Calculated properties

Q: What does PBEsol give for CaSnSe2 in R-3m (on the lattice of SrSnSe2)?
A: The mean nearest-neighbour distance is 3.040 Å and the mean distance between the calcium site and the 6 closest atoms is 3.026 Å.

Q: What does r²SCAN give for SnNb2O6 in C2/c (-3.6% axial strain along [100] at fixed cross-section)?
A: The mean nearest-neighbour distance is 1.902 Å, the shortest bond length from O to its first coordination sphere is 1.833 Å and the longest O bond length in the first coordination shell is 2.222 Å.

Q: What does r2SCAN+D3(BJ) give for VN2S6 in R3 (ε_biax = +2.25% in the (0001) plane, all other strains zero)?
A: The mean nearest-neighbour distance is 1.776 Å, the shortest bond length from V to its first coordination sphere is 2.323 Å and the longest V bond length in the first coordination shell is 2.329 Å.

Task: estimate the r²SCAN result for CaMgAu2Sn in I-4m2 (lattice parameters set to SrMgAu2Sn values).
Answer: mean nearest-neighbour distance 2.888 Å and mean distance between the calcium site and the 16 closest atoms 3.599 Å

Q: What does PBEsol give for BaNi2P2 in I4/mmm (+3.6% biaxial strain in the (001) plane, other dimensions held)?
A: The mean nearest-neighbour distance is 2.485 Å, the shortest bond length from Ni to its first coordination sphere is 2.251 Å and the longest Ni bond length in the first coordination shell is 2.251 Å.

Task: estimate the r²SCAN result for CdAl2Se4 in I-42m (on the lattice of CuAl2Se4).
Answer: mean nearest-neighbour distance 2.403 Å and mean distance between the cadmium site and the 4 closest atoms 2.580 Å

Q: What does r²SCAN give for ZnCdSn3O8 in Cm (+1.5% axial strain along [010] at fixed cross-section)?
A: The mean nearest-neighbour distance is 2.055 Å, the shortest bond length from Sn to its first coordination sphere is 2.022 Å and the longest Sn bond length in the first coordination shell is 2.124 Å.

Task: estimate the PBEsol result for Hf2Mn3Fe in R-3m (+2% axial strain along [0001] at fixed cross-section).
Answer: mean nearest-neighbour distance 2.565 Å, shortest bond length from Mn to its first coordination sphere 2.412 Å and longest Mn bond length in the first coordination shell 2.484 Å

Q: What does r²SCAN give for FePbF6 in R-3 (lattice parameters set to FeSnF6 values)?
A: The mean nearest-neighbour distance is 1.952 Å and the mean distance between the lead site and the 6 closest atoms is 2.237 Å.

Task: estimate the r²SCAN result for CuO in P4_2/mmc (+2.4% axial strain along [001] at fixed cross-section).
Answer: mean nearest-neighbour distance 1.953 Å, shortest bond length from O to its first coordination sphere 1.953 Å and longest O bond length in the first coordination shell 1.953 Å

Task: estimate the r²SCAN result for ScInGa2N4 in I-4 (lattice parameters set to YInGa2N4 values).
Answer: mean nearest-neighbour distance 2.042 Å and mean distance between the scandium site and the 4 closest atoms 2.134 Å

Task: estimate the HSE06 result for CsK3Cl4 in Cmmm (ε_biax = +4.5% in the (010) plane, all other strains zero).
Answer: mean nearest-neighbour distance 3.241 Å, shortest bond length from Cl to its first coordination sphere 3.148 Å and longest Cl bond length in the first coordination shell 3.520 Å

Task: estimate the r2SCAN+D3(BJ) result for Sc4Ge2Br3Cl in Cm (lattice parameters set to Y4Ge2Br3Cl values).
Answer: mean nearest-neighbour distance 2.787 Å and mean distance between the scandium site and the 6 closest atoms 2.808 Å

Task: estimate the r²SCAN result for Zr2TiCu in P4/mmm (ε_biax = +3% in the (100) plane, all other strains zero).
Answer: mean nearest-neighbour distance 2.956 Å, shortest bond length from Cu to its first coordination sphere 2.913 Å and longest Cu bond length in the first coordination shell 3.191 Å

Task: estimate the r²SCAN result for LaPdAl in P-6m2 (lattice parameters set to LaPdGa values).
Answer: mean nearest-neighbour distance 2.808 Å and mean distance between the aluminum site and the 3 closest atoms 2.581 Å

Q: What does r²SCAN give for MgCd3Se3Te in P3m1 (on the lattice of MgZn3Se3Te)?
A: The mean nearest-neighbour distance is 2.508 Å and the mean distance between the cadmium site and the 4 closest atoms is 2.569 Å.

Task: estimate the PBEsol result for ScBiO3 in Cc (ε_biax = +3% in the (100) plane, all other strains zero).
Answer: mean nearest-neighbour distance 2.124 Å, shortest bond length from Bi to its first coordination sphere 2.188 Å and longest Bi bond length in the first coordination shell 2.576 Å

Task: estimate the r²SCAN result for AgGaPH in P3m1 (lattice parameters set to KGaPH values).
Answer: mean nearest-neighbour distance 2.107 Å and mean distance between the silver site and the 3 closest atoms 2.743 Å

Q: What does r²SCAN give for TaRhCo in P63/mmc (+3% biaxial strain in the (0001) plane, other dimensions held)?
A: The mean nearest-neighbour distance is 2.558 Å, the shortest bond length from Rh to its first coordination sphere is 2.643 Å and the longest Rh bond length in the first coordination shell is 2.841 Å.

Q: What does r²SCAN give for AlGaP2O8 in Cm (lattice parameters set to AlGaV2O8 values)?
A: The mean nearest-neighbour distance is 1.694 Å and the avg. 1NN shell distance (P site) is 1.723 Å.

Q: What does r²SCAN give for Sr6ZrSe8 in Fm-3m (lattice parameters set to Ca6ZrSe8 values)?
A: The mean nearest-neighbour distance is 2.834 Å and the mean distance between the strontium site and the 6 closest atoms is 2.951 Å.

Q: What does r²SCAN give for La2Ru4ZnSn3 in P-4m2 (on the lattice of La2Ru4ZnGe3)?
A: The mean nearest-neighbour distance is 2.624 Å and the avg. 1NN shell distance (Sn site) is 2.500 Å.

Task: estimate the r²SCAN result for Ga3Al4P6As in R3m (on the lattice of Ga3Al4P6Sb).
Answer: mean nearest-neighbour distance 2.402 Å and mean distance between the arsenic site and the 4 closest atoms 2.451 Å

Task: estimate the r²SCAN result for B2Al4AsSb5 in P3m1 (+6.75% shear deformation between [0001] and [1-100]).
Answer: mean nearest-neighbour distance 2.431 Å, shortest bond length from As to its first coordination sphere 2.459 Å and longest As bond length in the first coordination shell 2.513 Å